Relaxed structures from a DFT study of Mn on Ge's site at the 30° Shockley partial in Ge (Fd-3m)

They can include metastable forms and reference structures, such as a clean host or a free molecule. Learned potentials proposed many of the starting structures, and made any amorphous part.

The defect in the dipole's cell (Ge575Mn, charge -1, net moment 4 μB), relaxed in r2SCAN:
576
Lattice="21.4749 -19.7064 0.976 20.3655 19.7064 -0.8394 0 0 16.0607" pbc="T T T"
Ge 12.511 9.421 -0.336
Ge 28.774 10.253 -0.275
Ge 17.226 6.144 -0.161
Ge 26.504 6.956 -0.175
Ge 26.476 9.407 -0.192
Ge 14.851 10.235 -0.219
Ge 14.872 12.705 -0.201
Ge 17.282 3.686 -0.089
Ge 24.26 3.682 -0.062
Ge 24.196 6.137 -0.127
Ge 19.548 6.959 -0.13
Ge 19.525 9.418 -0.15
Ge 21.845 10.234 -0.144
Ge 21.849 12.693 -0.118
Ge 17.21 13.52 -0.131
Ge 24.166 13.513 -0.144
Ge 17.264 15.984 -0.056
Ge 24.2 15.97 -0.08
Ge 21.955 2.861 -0.042
Ge 19.607 16.808 -0.03
Ge 19.755 -0.414 0.094
Ge 15.2 0.405 0.077
Ge 22.056 0.405 0.078
Ge 19.895 -2.869 0.196
Ge 12.935 -0.429 0.155
Ge 12.969 -2.9 0.286
Ge 26.913 -2.854 0.285
Ge 29.327 -6.956 0.43
Ge 10.747 -6.301 0.459
Ge 31.658 -6.099 0.528
Ge 10.74 -3.894 0.458
Ge 31.682 -3.61 0.481
Ge 8.409 -7.023 0.585
Ge 6.137 -2.894 0.7
Ge 34.07 -2.865 0.788
Ge 6.196 -0.409 0.873
Ge 34.098 -0.399 0.983
Ge 3.939 0.427 0.97
Ge 41.258 -0.425 1.115
Ge 38.964 0.417 1.166
Ge 4.227 2.885 1.198
Ge 6.598 3.686 1.279
Ge 6.645 6.152 1.367
Ge 34.538 3.814 1.47
Ge 34.598 6.238 1.525
Ge 8.994 6.937 1.58
Ge 11.343 10.267 1.643
Ge 32.321 2.836 1.718
Ge 13.712 6.135 1.748
Ge 29.969 7.005 1.683
Ge 29.946 9.444 1.699
Ge 9.596 -0.652 1.792
Ge 11.435 2.81 1.754
Ge 13.756 3.67 1.834
Ge 27.68 6.142 1.818
Ge 16.041 6.958 1.829
Ge 16.027 9.422 1.804
Ge 25.316 10.225 1.823
Ge 25.312 12.675 1.844
Ge 18.465 2.862 1.943
Ge 25.44 2.865 1.944
Ge 27.74 3.685 1.887
Ge 20.718 6.137 1.888
Ge 23.032 6.953 1.879
Ge 23.004 9.408 1.86
Ge 18.357 10.238 1.853
Ge 18.369 12.701 1.879
Ge 20.696 13.518 1.898
Ge 25.573 0.409 2.042
Ge 20.778 3.68 1.951
Ge 20.744 15.978 1.969
Ge 23.068 16.805 1.951
Ge 16.292 -0.419 2.137
Ge 23.27 -0.415 2.072
Ge 11.747 0.383 2.135
Ge 18.593 0.408 2.098
Ge 18.752 -16.814 2.18
Ge 21.077 -15.988 2.163
Ge 21.132 -13.528 2.242
Ge 21.078 -3.685 2.213
Ge 16.424 -2.874 2.227
Ge 23.392 -2.869 2.221
Ge 30.37 -0.343 2.18
Ge 16.534 -12.666 2.296
Ge 23.459 -12.71 2.26
Ge 16.534 -10.221 2.328
Ge 23.479 -10.247 2.294
Ge 18.843 -9.407 2.289
Ge 25.809 -9.433 2.344
Ge 18.82 -6.955 2.278
Ge 25.803 -6.968 2.327
Ge 14.173 -6.163 2.345
Ge 21.132 -6.14 2.269
Ge 14.13 -3.709 2.291
Ge 28.11 -3.676 2.326
Ge 28.132 -6.144 2.41
Ge 9.579 -3.009 2.432
Ge 30.432 -2.804 2.42
Ge 30.49 -10.283 2.512
Ge 11.897 -9.459 2.455
Ge 11.882 -7.021 2.479
Ge 32.83 -6.954 2.574
Ge 7.254 -6.217 2.611
Ge 7.274 -3.778 2.652
Mn 32.628 0.546 2.66
Ge 35.175 -6.156 2.766
Ge 35.208 -3.685 2.832
Ge 7.572 0.375 2.797
Ge 37.565 -2.886 2.926
Ge 2.821 -0.428 2.97
Ge 0.536 0.417 3.025
Ge 37.713 -0.411 3.118
Ge 35.402 0.452 3.149
Ge 7.799 2.822 3.268
Ge 35.666 2.92 3.42
Ge 10.175 6.079 3.625
Ge 33.424 7.011 3.558
Ge 10.171 3.582 3.686
Ge 31.146 3.843 3.659
Ge 31.096 6.256 3.696
Ge 12.511 6.937 3.727
Ge 12.513 9.422 3.68
Ge 28.791 10.237 3.735
Ge 26.515 6.962 3.831
Ge 26.482 9.414 3.819
Ge 14.849 10.245 3.796
Ge 14.862 12.719 3.813
Ge 14.953 2.853 3.886
Ge 28.907 2.872 3.894
Ge 17.277 3.678 3.928
Ge 24.265 3.68 3.945
Ge 17.221 6.138 3.855
Ge 24.207 6.136 3.884
Ge 19.544 6.955 3.885
Ge 19.525 9.415 3.863
Ge 21.846 10.233 3.869
Ge 21.857 12.693 3.893
Ge 17.202 13.528 3.883
Ge 24.177 13.513 3.867
Ge 24.221 15.972 3.928
Ge 28.942 0.395 4.039
Ge 21.961 2.861 3.969
Ge 17.248 15.994 3.957
Ge 19.588 16.813 3.985
Ge 19.803 -0.413 4.095
Ge 26.663 -0.412 4.098
Ge 15.078 0.401 4.124
Ge 22.103 0.406 4.075
Ge 22.211 -16.817 4.162
Ge 17.617 -15.977 4.211
Ge 24.552 -15.988 4.189
Ge 17.598 -3.693 4.234
Ge 19.902 -2.868 4.208
Ge 12.769 -0.455 4.232
Ge 17.663 -13.519 4.284
Ge 24.615 -13.527 4.271
Ge 19.979 -12.701 4.259
Ge 26.955 -12.717 4.34
Ge 19.992 -10.241 4.293
Ge 15.366 -9.419 4.346
Ge 22.312 -9.426 4.299
Ge 15.346 -6.97 4.341
Ge 22.294 -6.968 4.287
Ge 24.616 -6.155 4.317
Ge 17.652 -6.147 4.287
Ge 24.57 -3.696 4.252
Ge 12.972 -2.902 4.308
Ge 26.885 -2.863 4.29
Ge 13.067 -10.266 4.431
Ge 26.983 -10.248 4.367
Ge 29.331 -6.953 4.446
Ge 29.322 -9.435 4.491
Ge 10.699 -6.172 4.483
Ge 31.667 -6.098 4.549
Ge 10.683 -3.709 4.489
Ge 31.668 -3.608 4.483
Ge 8.406 -7.022 4.6
Ge 6.181 -2.926 4.704
Ge 34.046 -2.837 4.844
Ge 6.394 -0.459 4.818
Ge 4.091 0.407 4.931
Ge 41.166 -0.416 5.13
Ge 32.148 0.639 5.118
Ge 34.336 -0.39 5.233
Ge 38.858 0.423 5.183
Ge 4.25 2.876 5.199
Ge 6.612 3.678 5.273
Ge 6.654 6.148 5.371
Ge 34.564 3.773 5.475
Ge 34.579 6.211 5.544
Ge 32.262 3.005 5.649
Ge 9.001 6.937 5.59
Ge 29.959 7.015 5.737
Ge 29.943 9.451 5.739
Ge 11.345 10.269 5.659
Ge 11.405 2.792 5.783
Ge 13.703 6.123 5.767
Ge 27.668 6.152 5.839
Ge 16.035 6.95 5.843
Ge 16.026 9.417 5.813
Ge 25.316 10.221 5.837
Ge 13.74 3.651 5.854
Ge 27.72 3.697 5.882
Ge 20.721 6.136 5.899
Ge 23.034 6.952 5.889
Ge 23.004 9.406 5.873
Ge 18.356 10.235 5.864
Ge 18.372 12.699 5.884
Ge 25.308 12.671 5.863
Ge 20.701 13.518 5.905
Ge 18.47 2.861 5.954
Ge 25.425 2.865 5.965
Ge 20.782 3.679 5.963
Ge 20.751 15.979 5.969
Ge 23.078 16.808 5.953
Ge 16.329 -0.42 6.103
Ge 23.232 -0.418 6.122
Ge 30.17 -0.392 6.059
Ge 18.621 0.408 6.079
Ge 25.523 0.408 6.1
Ge 18.733 -16.814 6.201
Ge 21.064 -15.989 6.184
Ge 21.07 -3.69 6.231
Ge 16.429 -2.876 6.233
Ge 23.382 -2.873 6.238
Ge 21.125 -13.528 6.259
Ge 16.52 -12.685 6.309
Ge 23.452 -12.706 6.278
Ge 16.523 -10.235 6.343
Ge 23.476 -10.245 6.311
Ge 18.834 -9.418 6.306
Ge 18.811 -6.963 6.299
Ge 25.8 -6.967 6.342
Ge 21.124 -6.147 6.288
Ge 14.136 -3.712 6.312
Ge 28.093 -3.675 6.341
Ge 11.577 0.357 6.257
Ge 11.895 -9.462 6.441
Ge 25.807 -9.432 6.362
Ge 11.885 -7.026 6.441
Ge 14.178 -6.166 6.353
Ge 28.13 -6.143 6.422
Ge 30.422 -2.824 6.424
Ge 30.492 -10.283 6.527
Ge 32.834 -6.952 6.595
Ge 7.247 -6.223 6.631
Ge 9.548 -2.999 6.58
Ge 7.253 -3.787 6.7
Ge 35.176 -6.148 6.792
Ge 35.209 -3.673 6.869
Ge 2.873 -0.422 6.913
Ge 7.392 0.413 6.917
Ge 37.574 -2.88 6.956
Ge 0.578 0.418 6.974
Ge 37.727 -0.409 7.213
Ge 9.529 -0.647 7.253
Ge 35.429 0.46 7.315
Ge 7.763 2.846 7.3
Ge 35.649 2.923 7.464
Ge 10.167 6.083 7.644
Ge 33.425 7.017 7.579
Ge 10.154 3.589 7.707
Ge 31.145 3.734 7.723
Ge 31.125 6.187 7.718
Ge 12.506 6.936 7.743
Ge 12.514 9.419 7.693
Ge 26.474 9.41 7.837
Ge 14.853 10.236 7.807
Ge 28.772 10.254 7.752
Ge 14.877 12.708 7.822
Ge 14.969 2.852 7.899
Ge 28.866 2.897 7.904
Ge 17.286 3.683 7.94
Ge 17.229 6.141 7.866
Ge 24.194 6.137 7.903
Ge 19.551 6.957 7.898
Ge 26.5 6.96 7.85
Ge 19.527 9.417 7.876
Ge 21.848 10.233 7.883
Ge 21.851 12.692 7.907
Ge 17.217 13.518 7.894
Ge 24.167 13.512 7.883
Ge 24.201 15.97 7.945
Ge 29.017 0.445 8.047
Ge 21.95 2.86 7.988
Ge 24.255 3.682 7.963
Ge 17.275 15.98 7.965
Ge 19.616 16.808 7.995
Ge 19.753 -0.416 8.125
Ge 26.729 -0.412 8.107
Ge 15.204 0.404 8.108
Ge 22.052 0.404 8.109
Ge 22.225 -16.819 8.166
Ge 17.607 -15.979 8.237
Ge 24.566 -15.992 8.191
Ge 19.893 -2.871 8.227
Ge 12.937 -0.429 8.186
Ge 17.655 -13.521 8.304
Ge 24.621 -13.53 8.277
Ge 19.975 -12.703 8.277
Ge 26.962 -12.725 8.349
Ge 19.991 -10.244 8.309
Ge 22.311 -9.426 8.315
Ge 22.297 -6.966 8.302
Ge 24.619 -6.151 8.333
Ge 17.64 -6.147 8.305
Ge 17.589 -3.691 8.252
Ge 24.567 -3.691 8.268
Ge 12.97 -2.9 8.317
Ge 26.887 -2.867 8.312
Ge 26.985 -10.253 8.38
Ge 13.048 -10.243 8.447
Ge 15.359 -9.426 8.363
Ge 15.334 -6.975 8.359
Ge 29.322 -9.436 8.505
Ge 29.326 -6.952 8.461
Ge 10.746 -6.301 8.489
Ge 10.74 -3.894 8.488
Ge 31.662 -3.6 8.509
Ge 8.408 -7.021 8.615
Ge 31.662 -6.096 8.563
Ge 6.138 -2.895 8.726
Ge 34.034 -2.827 8.885
Ge 6.195 -0.409 8.892
Ge 3.937 0.428 8.986
Ge 41.292 -0.426 9.122
Ge 39.011 0.417 9.171
Ge 4.228 2.885 9.224
Ge 34.242 -0.372 9.334
Ge 6.599 3.685 9.307
Ge 6.646 6.153 9.396
Ge 34.559 3.773 9.521
Ge 34.579 6.211 9.566
Ge 8.995 6.937 9.61
Ge 29.953 7.026 9.722
Ge 29.939 9.461 9.736
Ge 11.347 10.265 9.672
Ge 9.592 -0.651 9.82
Ge 11.435 2.809 9.783
Ge 32.253 3.01 9.765
Ge 13.714 6.133 9.777
Ge 16.032 9.414 9.826
Ge 13.757 3.668 9.864
Ge 27.715 3.703 9.919
Ge 20.718 6.137 9.919
Ge 27.666 6.157 9.853
Ge 16.044 6.952 9.855
Ge 23.032 6.953 9.911
Ge 23.003 9.409 9.891
Ge 18.36 10.234 9.88
Ge 25.315 10.226 9.854
Ge 18.376 12.696 9.904
Ge 25.311 12.677 9.874
Ge 20.702 13.515 9.925
Ge 18.466 2.862 9.975
Ge 25.422 2.867 9.979
Ge 20.78 3.68 9.984
Ge 20.752 15.974 9.994
Ge 23.075 16.805 9.978
Ge 23.247 -0.417 10.118
Ge 30.085 -0.391 10.11
Ge 18.596 0.408 10.133
Ge 25.541 0.411 10.094
Ge 18.762 -16.816 10.209
Ge 21.084 -15.985 10.192
Ge 21.071 -3.69 10.246
Ge 16.294 -0.418 10.17
Ge 11.744 0.382 10.164
Ge 21.135 -13.526 10.271
Ge 16.522 -12.685 10.331
Ge 23.462 -12.708 10.29
Ge 23.48 -10.247 10.325
Ge 18.835 -9.418 10.32
Ge 18.813 -6.964 10.31
Ge 21.125 -6.146 10.301
Ge 14.13 -3.708 10.322
Ge 16.425 -2.874 10.258
Ge 23.383 -2.872 10.256
Ge 16.523 -10.235 10.36
Ge 25.809 -9.433 10.375
Ge 25.799 -6.969 10.357
Ge 14.173 -6.162 10.376
Ge 28.127 -6.147 10.441
Ge 28.085 -3.681 10.362
Ge 30.407 -2.823 10.447
Ge 32.239 0.65 10.398
Ge 30.492 -10.282 10.542
Ge 11.895 -9.456 10.488
Ge 11.881 -7.018 10.51
Ge 9.578 -3.007 10.461
Ge 32.841 -6.955 10.603
Ge 7.252 -6.215 10.641
Ge 7.272 -3.776 10.682
Ge 35.191 -6.166 10.796
Ge 7.564 0.374 10.825
Ge 35.237 -3.697 10.868
Ge 37.607 -2.895 10.957
Ge 2.839 -0.429 10.992
Ge 0.562 0.417 11.043
Ge 37.895 -0.435 11.168
Ge 35.639 0.405 11.24
Ge 7.797 2.821 11.298
Ge 35.699 2.888 11.467
Ge 33.43 7.013 11.598
Ge 10.17 3.58 11.715
Ge 31.11 3.886 11.749
Ge 10.174 6.076 11.654
Ge 31.093 6.294 11.734
Ge 12.514 9.416 11.708
Ge 12.511 6.933 11.756
Ge 14.855 10.226 11.819
Ge 28.787 10.245 11.773
Ge 14.878 12.692 11.834
Ge 14.953 2.854 11.918
Ge 28.88 2.892 11.925
Ge 17.22 6.139 11.885
Ge 24.205 6.139 11.92
Ge 19.544 6.956 11.916
Ge 26.511 6.966 11.872
Ge 19.525 9.416 11.894
Ge 26.479 9.418 11.853
Ge 21.846 10.234 11.901
Ge 21.857 12.694 11.925
Ge 17.214 13.512 11.913
Ge 24.176 13.513 11.9
Ge 21.961 2.863 12.006
Ge 17.277 3.679 11.959
Ge 24.266 3.682 11.987
Ge 17.271 15.974 11.987
Ge 24.22 15.973 11.961
Ge 19.607 16.806 12.015
Ge 19.805 -0.411 12.136
Ge 26.657 -0.411 12.146
Ge 22.105 0.408 12.126
Ge 28.926 0.422 12.101
Ge 22.221 -16.817 12.189
Ge 17.635 -15.979 12.243
Ge 24.559 -15.987 12.217
Ge 19.901 -2.867 12.242
Ge 15.076 0.402 12.155
Ge 17.67 -13.521 12.316
Ge 24.619 -13.525 12.3
Ge 19.985 -12.7 12.289
Ge 19.993 -10.242 12.324
Ge 22.313 -9.425 12.329
Ge 22.295 -6.966 12.318
Ge 24.617 -6.152 12.349
Ge 17.652 -6.146 12.319
Ge 17.598 -3.692 12.266
Ge 24.568 -3.693 12.286
Ge 12.971 -2.901 12.338
Ge 26.884 -2.862 12.334
Ge 12.767 -0.454 12.262
Ge 26.959 -12.715 12.369
Ge 26.986 -10.245 12.397
Ge 15.367 -9.418 12.378
Ge 15.346 -6.969 12.371
Ge 13.068 -10.262 12.462
Ge 29.326 -9.433 12.52
Ge 29.336 -6.949 12.475
Ge 10.697 -6.167 12.513
Ge 10.681 -3.705 12.519
Ge 31.688 -3.6 12.515
Ge 8.403 -7.016 12.633
Ge 31.675 -6.095 12.571
Ge 6.18 -2.925 12.736
Ge 34.086 -2.858 12.876
Ge 6.391 -0.458 12.853
Ge 4.087 0.406 12.968
Ge 32.333 0.639 12.971
Ge 34.483 -0.422 13.225
Ge 41.246 -0.427 13.17
Ge 38.973 0.418 13.225
Ge 4.25 2.875 13.231
Ge 6.612 3.676 13.304
Ge 6.654 6.147 13.401
Ge 34.594 3.772 13.506
Ge 34.594 6.212 13.578
Ge 9 6.935 13.62
Ge 32.298 2.992 13.66
Ge 11.344 10.265 13.685
Ge 11.403 2.792 13.814
Ge 13.701 6.122 13.799
Ge 29.963 7.017 13.786
Ge 16.025 9.415 13.846
Ge 29.944 9.455 13.773
Ge 13.738 3.651 13.885
Ge 27.733 3.696 13.941
Ge 20.719 6.138 13.932
Ge 27.673 6.152 13.876
Ge 16.035 6.949 13.875
Ge 23.032 6.954 13.924
Ge 23.002 9.408 13.906
Ge 18.356 10.233 13.898
Ge 25.314 10.223 13.872
Ge 18.373 12.695 13.923
Ge 25.306 12.672 13.897
Ge 20.701 13.516 13.94
Ge 30.303 -0.354 14.029
Ge 18.469 2.864 13.987
Ge 25.437 2.865 14.005
Ge 20.781 3.682 13.997
Ge 20.753 15.976 14.008
Ge 23.079 16.808 13.989
Ge 16.326 -0.419 14.134
Ge 18.616 0.41 14.114
Ge 18.758 -16.814 14.232
Ge 21.081 -15.983 14.213
Ge 23.261 -0.413 14.168
Ge 25.565 0.411 14.168
Ge 21.134 -13.523 14.289
Ge 16.532 -12.679 14.339
Ge 23.46 -12.701 14.308
Ge 23.483 -10.239 14.34
Ge 18.839 -9.414 14.337
Ge 18.815 -6.96 14.33
Ge 21.128 -6.143 14.319
Ge 14.136 -3.711 14.343
Ge 21.074 -3.686 14.263
Ge 16.428 -2.875 14.264
Ge 23.388 -2.869 14.274
Ge 11.574 0.357 14.288
Ge 16.528 -10.23 14.374
Ge 25.814 -9.424 14.392
Ge 25.81 -6.958 14.371
Ge 14.178 -6.163 14.383
Ge 28.118 -3.658 14.374
Ge 11.895 -9.455 14.471
Ge 11.884 -7.021 14.47
Ge 28.142 -6.131 14.451
Ge 30.455 -2.803 14.453
Ge 30.492 -10.286 14.556
Ge 32.835 -6.957 14.622
Ge 9.546 -2.998 14.612
Ge 7.245 -6.221 14.666
Ge 7.251 -3.785 14.733
Ge 35.19 -6.192 14.806
Ge 35.238 -3.736 14.877
Ge 37.589 -2.899 14.974
Ge 2.88 -0.423 14.964
Ge 0.588 0.415 15.035
Ge 7.389 0.412 14.953
Ge 37.804 -0.431 15.208
Ge 9.527 -0.646 15.287
Ge 35.535 0.442 15.288
Ge 7.762 2.845 15.333
Ge 35.665 2.916 15.504
Ge 33.434 7.027 15.605
Ge 10.152 3.589 15.738
Ge 10.165 6.083 15.674
Ge 31.151 6.155 15.739
Ge 31.211 3.695 15.785
Ge 12.505 6.937 15.774
Ge 14.967 2.853 15.929
Ge 28.919 2.88 15.941
Ge 29.208 0.439 16.128
Ge 22.227 -16.819 16.202
Ge 24.567 -15.992 16.224
Ge 26.857 -0.395 16.151
Ge 17.615 -15.977 16.26
Ge 17.665 -13.517 16.333
Ge 24.621 -13.53 16.309
Ge 19.982 -12.699 16.306
Ge 19.998 -10.239 16.339
Ge 22.318 -9.42 16.345
Ge 22.306 -6.959 16.332
Ge 17.642 -6.144 16.335
Ge 17.591 -3.689 16.282
Ge 24.587 -3.679 16.297
Ge 26.962 -12.726 16.379
Ge 26.985 -10.254 16.41
Ge 15.363 -9.421 16.393
Ge 15.336 -6.972 16.388
Ge 24.63 -6.142 16.363
Ge 13.051 -10.236 16.472
Ge 29.321 -9.439 16.534
